DFT results

ZrNbAlC (P-6m2), (11-20) surface, 4.8 Å film / PBEsol / theoretical band-gap energy: 0.00 eV
ZrNb2VN4 (Imm2, no. 44) / BLYP / theoretical band-gap energy: 0.00 eV